{"formula": "BaCaF8Sn", "sg": "#8", "xc": "MS1", "energy of mixing from Ca2SnF8 and Ba2SnF8 in the C2/m structure [meV/atom]": 18.71}